compound	space group	system	functional	remark	thermoelectric power (TEP) at 900 K with doping of 1e+18 per cubic centimetre [μV/K]	thermoelectric power (TEP) at 900 K with doping of 1e+19 per cubic centimetre [μV/K]	thermoelectric power (TEP) at 900 K with doping of 1e+20 per cubic centimetre [μV/K]	thermoelectric power (TEP) at 900 K with doping of 1e+21 per cubic centimetre [μV/K]
LiH$_{4}$IO$_{6}$·H$_{2}$O	P-1	p-type conduction	r2SCAN with spin–orbit coupling	-	796	597	399	203
OsZrSi	Pnma	p-type conduction	r2SCAN with spin–orbit coupling	The undoped crystal's own electrons and holes change the coefficient by 10 μV/K or more up to 10²⁰ per cm³ at 300 K, up to 10²¹ at 600 K and up to 10²¹ at 900 K, and the second set's often at heavier doping and lower temperature too. Those values, of which some even have their sign reversed, hang on the overlap, and on giving electrons and holes the same relaxation time. HSE06 gives these bands a gap of 0.02 eV	-26	-25	-19	37